First-principles data

We ran r2SCAN on AuZrHf (space group P4/mmm) and found that its wavelength at the reflectance minimum is 500 nm and its R at the reflectance dip is 51 %. When V₃HfB₄ (space group Pmm2) is calculated with r2SCAN, the volume-normalised absorption cross-section of a small spherical particle in water over 400–700 nm is 12 μm²/μm³ and the volume-normalised absorption cross-section of a small spherical particle in water over 700–1350 nm is 4.7 μm²/μm³. When CH7F5N4Zr (space group Pnma) is calculated with r2SCAN+rVV10, the calculated lowest direct bandgap is 4.99 eV. We ran r2SCAN+rVV10 on InPbSeI (space group R3m) and found that its E_hull is 66 meV atom⁻¹, its cohesive energy is 3.02 eV per atom, its crystal density is 6.40 g/cm^3 and its DFT+SOC formation energy is -0.481 eV per atom. When C₁₅H₁₇NO₂S (space group P2₁) is calculated with r2SCAN+rVV10, the EFG Vzz (N) is -10.1 ×10²¹ V/m², the EFG asymmetry parameter η at the N site is 0.34, the magnitude of the N quadrupole coupling constant is 4.98 MHz, the position of the highest-frequency peak in the nitrogen NQR spectrum is 4.15 MHz, the EFG Vzz (S) is 2.92 ×10²¹ V/m² and the EFG asymmetry parameter η at the S site is 0.36. We ran HSE06 on Tl3PaTe4 (space group Cmmm) and found that its calculated lowest direct bandgap is 0.97 eV, its calculated energy gap including spin-orbit interaction is 0.40 eV and its calculated minimum vertical band gap in the presence of SOC is 0.72 eV. When Al₃Ga₂Ba₃ (space group Cmcm) is calculated with r2SCAN, the barium 5p occupation number per atom is 5.9, the DOS-weighted average of E − EF over occupied Ba 5p states is -13.97 eV, the gallium 4s occupation number per atom is 1.2, the DOS-weighted average of E − EF over occupied Ga 4s states is -6.38 eV, the gallium 4p occupation number per atom is 2.8 and the DOS-weighted average of E − EF over occupied Ga 4p states is -2.35 eV. We ran r2SCAN on Co₃S₄ (space group C2/m) and found that its net magnetization is 0.00 μB per atom. We ran r2SCAN+rVV10 on C₁₄H₁₂N₄O₅ (space group P1̄) and found that its calculated band-gap energy is 1.62 eV. We ran r2SCAN on Sc₄AuN₃ (space group P6₃/mmc) and found that its imaginary part of the interband dielectric function at 3 eV is 5.0 and its imaginary part of the interband dielectric function at 5 eV is 6.2. When Sr₄Al₆O₁₆S (space group I4̄3m) is calculated with r2SCAN, the slope of Eg versus pressure is 51.7 meV/GPa, the calculated dE_g/d ln V is -4.53 eV, the calculated derivative of the smallest direct gap with respect to ln V is -4.78 eV and the bulk modulus under hydrostatic loading is 87.5 GPa. We ran r2SCAN on rutile PtO2 (space group P42/mnm) and found that its average Bader volume per Pt atom is 12.3 Å^3 and its average Bader volume per O atom is 10.2 Å^3. When PdCoTe₄ (space group C2/m) is calculated with r2SCAN+rVV10, the cobalt 3d density of states at the Fermi energy per eV per cobalt atom is 0.29, the palladium 4d density of states at the Fermi energy per eV per palladium atom is 0.12, the tellurium 5s density of states at the Fermi energy per eV per tellurium atom is 0.013 and the tellurium 5p density of states at the Fermi energy per eV per tellurium atom is 0.33. When Al₈YCa₃ (space group R3m) is calculated with r2SCAN, the C11 is 134 GPa, the C12 is 32.4 GPa, the C13 is 33.3 GPa, the C33 is 133 GPa, the C44 is 51.7 GPa and the C14 is 2.0 GPa. When ThCs₂Br₄F₂ (space group C2/m) is calculated with r2SCAN+rVV10 shifted to the HSE06 gap, the long-wavelength index of refraction is 1.73, the optical dielectric constant is 2.98, the optical constant n at 589 nm is 1.76, the long-wavelength refractive-index anisotropy is 0.099, the 589 nm birefringence is 0.111 and the Abbe number is 37. We ran HSE06 on AgHgBr3 (space group Cmc21) and found that its calculated band-gap energy is 2.01 eV. We ran r2SCAN+rVV10 on PuMgRbTe₃ (space group P2₁/m) and found that its effective mass of electrons along the crystallographic b axis is 3.1 m0. We ran r2SCAN on Ga₆PtLa (space group P4/mmm) and found that its DOS at the Fermi level is 0.30 per eV per atom. We ran r2SCAN+U+rVV10 on CsPbMnCl6 (space group P1) and found that its enthalpy of formation is -1.54 eV per atom. We ran r2SCAN on Sn₂MgY (space group I4̄2m) and found that its average Bader volume per Y atom is 17.5 Å^3, its average Bader volume per Mg atom is 8.0 Å^3 and its average Bader volume per Sn atom is 37.3 Å^3. When Sc₄CuN₃ (space group P6₃/mmc) is calculated with HSE06, the calculated band-gap energy is 0.00 eV. When Be₂₂Re (space group Fd3̄m) is calculated with r2SCAN, the mean Bader effective charge QB of Re is -10.47 e. When Fe6Ge2B (space group P-62m) is calculated with r2SCAN, the average Bader volume per Fe atom is 10.7 Å^3, the average Bader volume per Ge atom is 14.8 Å^3 and the average Bader volume per B atom is 8.5 Å^3. When CaY5N6 (space group C2/m) is calculated with r2SCAN, the unscreened Drude ħω_p is 2.87 eV, the unscreened plasma energy (minimum over polarisation directions) is 2.79 eV, the energy of the lowest plasmon mode is 1.32 eV, the photon-energy span of the clear window above the plasmon is 0.00 eV, the opaque-surface solar absorptance α_sol is 69 % and the daylight transmission at 10 nm thickness is 64 %.